According to mBEEF, CsNaPo (No. 129) has an E_form of -0.98 eV/atom.